Simulation summary

According to PBEsol, the band of the rock of SiH3 bonded to Ge (2 modes per cell) at the reacting site after the step SiH4(g) → SiH3* + H* (at the two atoms of one dimer (bare Si and bare Ge)) on otherwise H-terminated Si(001)-2×1 (in-plane cell area of 2.4 nm²) (remark: not checked against measurements; the product may have lower forms) has an infrared intensity (per cell, field normal to the surface) of 0.7 km/mol.